[r2SCAN with HSE06 band edges] MgCu2 on top of α-Ga2O3(0001) (remark: this method failed its lab check): ΦBn = 0.31 eV, ΦBp = 4.32 eV
[r2SCAN with hybrid band edges] HfO2/1L-WSe2 gate stack (remark: a learned potential made the glass; this method failed its lab check): conduction-edge offset (HfO2 relative to WSe2) = 1.555 eV, valence-edge offset (barrier for holes) = 2.914 eV
[r2SCAN+rVV10 with HSE06 band edges] VN(100) (Fm-3m)/InGaSb2(001) (P-4m2) [zincblende (100)] Schottky contact (remark: this method failed a lab check: a barrier's change between two metals on one substrate): ΦBn = 0.24 eV, ΦBp = -0.12 eV
[r2SCAN+rVV10 with HSE06 band edges] P4/nmm ZrSiSe(001) on Ia-3 Lu2O3(100) (remark: this method failed a lab check: a barrier's change between two metals on one substrate): ΦBn = 2.37 eV, ΦBp = 3.34 eV
[r2SCAN+rVV10 with HSE06 band edges] TiAl(101) on KBr(001) (rock salt structure): ΦBn = 1.46 eV
[r2SCAN with HSE06 band edges] ZrVSi on top of Si(100) (remark: this method failed its lab check): ΦBn = -0.12 eV, ΦBp = 1.24 eV
[r2SCAN+rVV10 with HSE06 band edges] monolayer SnS2 on Pd(110) (remark: this method failed a lab check: a barrier's change between two contacts, against spectra): ΦBn = 0.39 eV, ΦBp = 2.073 eV
[r2SCAN with HSE06 band edges] C49-TiSi2 on top of ZnSe(110) (remark: this method failed a lab check: a barrier's change between two contacts on one III–V crystal; this method failed a lab check: a barrier's change between two nitrides or other such compounds on Si or Ge): ΦBn = 0.75 eV, ΦBp = 1.54 eV
[r2SCAN with HSE06 band edges] PdTe on top of BP(001) (remark: this method failed its lab check): ΦBn = 1.39 eV, ΦBp = 0.56 eV
[r2SCAN with HSE06 band edges] ScIr2 on top of 4H-SiC(0001) (remark: this method failed its lab check): ΦBn = 1.46 eV, ΦBp = 1.68 eV
[r2SCAN with HSE06 band edges] MoB on top of AlN(10-10) (remark: this method failed its lab check): ΦBn = 2.75 eV, ΦBp = 2.86 eV
[r2SCAN with HSE06 band edges] ScAl3 on diamond(110) (remark: this method failed its lab check): ΦBn = 4.42 eV, ΦBp = 0.87 eV
[r2SCAN with HSE06 band edges] Mo2C on top of InGaAs2(110) (remark: this method failed a lab check: a barrier's change between two contacts on one III–V crystal; this method failed a lab check: a barrier's change between two nitrides or other such compounds on Si or Ge): ΦBn = -0.38 eV, ΦBp = 0.90 eV
[r2SCAN+rVV10 with HSE06 band edges] TiSi(210) (Pnma)/AgSbF6(100) (Ia-3) Schottky contact (remark: this method failed a lab check: a barrier's change between two metals on one substrate): ΦBn = 0.17 eV, ΦBp = 3.17 eV
[r2SCAN+rVV10 with HSE06 band edges] P63/mmc AuSn(0001) on F-43m CdSe(111)A (remark: this method failed a lab check: a barrier's change between two metals on one substrate): ΦBn = 0.43 eV, ΦBp = 0.96 eV
[r2SCAN meta-GGA] arsenic replacing silicon at the interface between NiSi2(110) and Si(110), sheet concentration of 1.59×10¹⁴ atoms/cm² (remark: a nearly equal site gives another shift; an idealized interface; this method failed its lab check): electron SBH = 0.08 eV, φB,p = 0.70 eV
[r2SCAN with HSE06 band edges] Pt3Pb on top of Ge(100) (remark: this method failed its lab check): ΦBn = 0.65 eV, ΦBp = 0.01 eV
[r2SCAN with HSE06 band edges] TiCu2Al on diamond(001) (remark: this method failed its lab check): ΦBn = 4.34 eV, ΦBp = 0.96 eV
[r2SCAN+rVV10 with HSE06 band edges] YSi2(10-10) (P6/mmm)/HfO2(111) (P21/c) Schottky contact (remark: this method failed a lab check: a barrier's change between two metals on one substrate): ΦBn = 1.50 eV, ΦBp = 4.16 eV
[r2SCAN with HSE06 band edges] Hf2Ga3 on c-BN(001) (remark: this method failed its lab check): ΦBn = 2.65 eV, ΦBp = 3.14 eV
[r2SCAN+rVV10 with HSE06 band edges] Co2FeAl(111) (Fm-3m)/CaF2(111) (Fm-3m) Schottky contact (remark: this method failed a lab check: a barrier's change between two metals on one substrate): ΦBn = 2.23 eV, ΦBp = 7.27 eV
[r2SCAN with HSE06 band edges] Rh2Si on top of AlP(110) (remark: this method failed a lab check: a barrier's change between two contacts on one III–V crystal; this method failed a lab check: a barrier's change between two nitrides or other such compounds on Si or Ge): ΦBn = 0.77 eV, ΦBp = 1.48 eV
[r2SCAN+rVV10 with HSE06 band edges] Nb5Si3(110) (I4/mcm)/FeSi2(201) (Cmce) Schottky contact (remark: this method failed a lab check: a barrier's change between two metals on one substrate): ΦBn = 1.22 eV, ΦBp = 0.41 eV
[r2SCAN with HSE06 band edges] Pt2Si on top of Si(111), with Pd segregated at the interface (remark: this method failed its lab check): ΦBn = 0.68 eV, ΦBp = 0.44 eV